Within PW91, monoclinic TaNbCN (space group Pm) (+1% isotropic strain within the (001) plane) is found to have a calculated band gap of 0.00 eV.
Within HSEsol, monoclinic YAlGa2N4 (space group Cm) (at the lattice parameters of YScGa2N4) is found to have a calculated band gap of 1.91 eV.
Within HSEsol, orthorhombic ordered Mg0.4Cd0.2Zn0.4Te (space group Imm2) is found to have a calculated band gap of 2.20 eV.
orthorhombic ordered Sn0.5Si0.5O2 (space group Cmmm) was studied in PBE0@PBE, where its calculated band gap equals 4.76 eV.